crystal	case	method	remark	quadrupole coupling C_Q of ¹⁷O [MHz]	field-gradient asymmetry η
InGaZnO4 (amorphous, low density, 5.24 g/cm³)	O atom (bonded to 2 In, 1 Ga and 1 Zn; 2.63 Å from the defect) at interstitial H (charge +1; as a hydroxyl; nearest metals Zn at 2.4 Å, In at 2.6 Å, Zn at 2.6 Å, Zn at 2.8 Å and In at 2.9 Å)	r²SCAN	such values missed their lab check; a learned potential made the glass	3.26	0.41